The band of the Ge-Si stretch of SiH bonded to two Cl and Ge (mixed with the motion of the slab's own bonds; one mode per cell) at the reacting site after the step SiH2Cl2(g) → SiHCl2* + H* (at the two atoms of one dimer (bare Si and bare Ge)) on clean (2 × 1) Si(001) surface (slab model with a cell area of 2.4 nm²) was studied in rev-vdW-DF2 (remark: the product may have lower forms), where its average bond length for the stretching mode equals 2.372 Å. The band of the Si-O stretch of OH bonded to Si (mixed with the motion of the slab's own bonds; bend of OH bonded to Si; 3 modes per cell) at the reacting site after the step Hf-O-H* + HfCl4 → Hf-O-HfCl3* + HCl (earlier: HfCl4 binds at O-H and loses Cl as HCl, then H2O replaces the grafted group's Cl with OH, releasing HCl (three times)) on α-cristobalite SiO2(101) with 4.9 single silanols per nm² (1.6 nm² cell) was studied in PBEsol (remark: the product may have lower forms), where its average bond length for the stretching mode equals 1.626 Å.